According to r2SCAN+rVV10, the reaction H2O(g) → OH* + H* (dissociative adsorption) at the two atoms of one dimer (bare Si and bare Si) on otherwise Cl-passivated Si(001)-(2 × 1) surface (2.36 nm² supercell) (remark: not checked against measurements) has a pre-reaction adsorption energy (negative = energetically favorable) of -1.22 eV and a ΔE_rxn (separated reactants → product) of -2.94 eV.